Simulation summary

Compound	Case	Functional	Remark	EB(Ge 3d5/2) (adsorbate-free surface E_vac = 0, calibrated to one experimental line) [eV]	Ge 3d5/2 binding energy shift relative to the substrate peak [eV]
bare Ge(100), with buckled dimers (p(2×2))	surface Ge atom (bonded to 3 Ge, and to Si of the adsorbate; 0.5 Å below the adsorbate-free surface's top heavy atom) beside the adsorbed product of the step SiH(NMe2)3 → SiH(NMe2)2* + NMe2*, coverage 0.78 per nm²	PBEsol ΔSCF on r2SCAN+rVV10 geometries	its lab check passed, but had no case like this; a 3p hole stands in for the 3d one; the product may have lower forms	33.90	0.08